DFT results

compound & space group & theory & result \\
\hline
B2 Br1 Cl1 Se6 Tl8 & R3m, No. 160 & at 0 K, r²SCAN & largest linear electro-optic coefficient at constant strain 17.50 pm/V; clamped (n³r)_max 302.5 pm/V; max. n³r^S/ε (ε parallel to the field) 11.04 pm/V \\
Ag2 Hg1 I4 & P-42m, No. 111 & at 0 K, r²SCAN+rVV10 & largest linear electro-optic coefficient at constant strain 13.06 pm/V; largest product of refractive index cubed and clamped Pockels coefficient 155.0 pm/V; maximum clamped electro-optic figure of merit n³r/ε (ε along the field) 17.33 pm/V \\